{"formula": "Mn2Ge3O8", "sg": "P4332", "xc": "r²SCAN+U+rVV10", "volume [Å³ per atom]": 11.2}
{"formula": "trigonal CaAlSiH", "sg": "P3m1, trigonal", "xc": "r²SCAN+rVV10", "net magnetic moment [μB per atom]": 0.00}
{"formula": "rhombohedral sodium metagallate (NaGaO2)", "sg": "R-3m, rhombohedral", "xc": "r2SCAN meta-GGA", "electronic permittivity by r2SCAN": 3.30}
{"formula": "cubic MgTi2Tc", "sg": "Fm-3m, cubic", "xc": "r2SCAN meta-GGA", "shear modulus [GPa]": 14, "Young's modulus [GPa]": 40}
{"formula": "monoclinic Ni2Hf3Ta2O13", "sg": "Pm, monoclinic", "xc": "DFT (PBE)", "net magnetic moment [μB per atom]": 0.00}
{"formula": "monoclinic rubidium copper trichloride (RbCuCl3)", "sg": "P21/c, monoclinic", "xc": "r²SCAN+rVV10", "net magnetic moment [μB per atom]": 0.00}
{"formula": "hexagonal HfTaCo6Be2B2", "sg": "P6/mmm, hexagonal", "xc": "r2SCAN meta-GGA", "shear modulus [GPa]": 95, "Young's modulus [GPa]": 247}
{"formula": "orthorhombic CoPa2O6", "sg": "Immm, orthorhombic", "xc": "r²SCAN+U", "density [g/cm³]": 9.25}
{"formula": "orthorhombic NaCrVO4", "sg": "Imma, orthorhombic", "xc": "r2SCAN meta-GGA", "volume [Å³ per atom]": 11.1}
{"formula": "K3CoO3I", "sg": "P63/m", "xc": "r²SCAN+U+rVV10", "remark": "the magnetic order is undecided", "net magnetic moment [μB per atom]": 0.12}
{"formula": "monoclinic CsRuSe2", "sg": "C2/c, monoclinic", "case": "double counting: following, kelvin: 600", "xc": "PBEsol+DMFT at 600 K", "magnetic ions' share of the states at the poorer edge of the gap by DMFT, taken as 0 if there is no gap or a wide band sets it [%]": 0.0}
{"formula": "AgBaGdTe3", "sg": "Cmcm", "xc": "r²SCAN+rVV10", "remark": "the magnetic order is undecided", "net magnetic moment [μB per atom]": 0.00}
{"formula": "tetragonal lutetium oxide chloride (LuOCl)", "sg": "P4/nmm, tetragonal", "xc": "HSE06+D3", "volume [Å³ per atom]": 15.6}
{"formula": "YCu5S4", "sg": "P-1", "case": "no spin", "xc": "DFT (PBE)", "formation energy [eV per atom]": -0.63}
{"formula": "orthorhombic Pt2B", "sg": "Imm2, orthorhombic", "case": "no spin", "xc": "r2SCAN meta-GGA", "density [g/cm³]": 16.68, "cohesive energy [eV/atom]": 6.10, "states at Fermi level [per eV per atom]": 0.351}
{"formula": "monoclinic Sc2SbS3I3", "sg": "P21/m, monoclinic", "xc": "HSE06 hybrid DFT", "calculated band gap [eV]": 1.96}
{"formula": "NaInF4", "sg": "I41/amd", "xc": "r2SCAN meta-GGA", "density [g/cm³]": 4.95, "energy above competing phases [meV/atom]": 6}
{"formula": "orthorhombic PdPtS2", "sg": "Pmmm, orthorhombic", "xc": "r2SCAN meta-GGA", "net magnetic moment [μB per atom]": 0.00}
{"formula": "monoclinic Na2FeTiO4", "sg": "P2/m, monoclinic", "xc": "r2SCAN meta-GGA", "density [g/cm³]": 4.16, "energy above competing phases [meV/atom]": 63, "cohesive energy [eV/atom]": 5.16, "states at Fermi level [per eV per atom]": 0.06}
{"formula": "triclinic chromous fluoride (CrF2)", "sg": "P-1, triclinic", "xc": "r²SCAN+U", "formation energy [eV per atom]": -2.66, "expt.": "CrF2 (P21/c): formation enthalpy = -778 kJ/mol, or -2.688 eV/atom (298 K)"}
{"formula": "cubic LuPtSn", "sg": "F-43m, cubic", "xc": "r2SCAN meta-GGA", "net magnetic moment [μB per atom]": 0.00}
{"formula": "orthorhombic LaPrFe2O6", "sg": "Pmc21, orthorhombic", "xc": "r²SCAN+U", "shear modulus [GPa]": 85, "Young's modulus [GPa]": 219}
{"formula": "monoclinic LiAc2TaO6", "sg": "C2/m, monoclinic", "xc": "r2SCAN meta-GGA", "density [g/cm³]": 9.20, "cohesive energy [eV/atom]": 6.75}
{"formula": "tetragonal CsVTe2", "sg": "I-4m2, tetragonal", "xc": "DFT (PBE)", "largest atomic moment [μB]": 2.00, "magnetisation [T]": 0.15, "size of the spin polarisation at Fermi level [%]": 100, "lead of parallel spins over the best other order [meV per magnetic atom]": 0.0}
{"formula": "Li3ScCl6", "sg": "C2/m", "xc": "r2SCAN meta-GGA", "formation energy [eV per atom]": -2.21}
{"formula": "Lu3AlO6", "sg": "R-3", "xc": "HSE06 hybrid DFT", "calculated band gap [eV]": 6.09}
{"formula": "trigonal NiMnS2", "sg": "P3m1, trigonal", "xc": "HSE06 hybrid DFT", "calculated least direct gap [eV]": 1.39}
{"formula": "orthorhombic CuFe4S4", "sg": "Pmm2, orthorhombic", "case": "compare: mixture", "xc": "BEEF-vdW against the same mixture", "energy in BEEF-vdW above the mixture of its competing phases [meV per atom]": 96}
{"formula": "tetragonal Cs2BeMn2Te4", "sg": "P42/mcm, tetragonal", "xc": "r²SCAN+rVV10", "formation energy [eV per atom]": -0.86}
{"formula": "Ta4PdSi", "sg": "P4/mcc", "case": "no spin", "xc": "r2SCAN meta-GGA", "density [g/cm³]": 14.28, "cohesive energy [eV/atom]": 7.10, "states at Fermi level [per eV per atom]": 0.96}
{"formula": "LiRuF4", "sg": "P21/c", "xc": "r2SCAN meta-GGA", "volume [Å³ per atom]": 11.1}
{"formula": "MgOsO4", "sg": "Cmmm", "xc": "r2SCAN meta-GGA", "net magnetic moment [μB per atom]": 0.00}